surface reaction CHC(O)CHC(CH)O_ads → CHC(O)CC(CH)O_ads + H_ads on single-crystal Ir(100) / r2SCAN+rVV10//rev-vdW-DF2 (remark: the same calculation in rev-vdW-DF2 missed its lab check; the barrier may be far too high, as the top wasn't joined to the reactant; no saddle, as the path falls straight to the products) / energy of the highest point on the proposed path relative to the adsorbed reactant 0.65 eV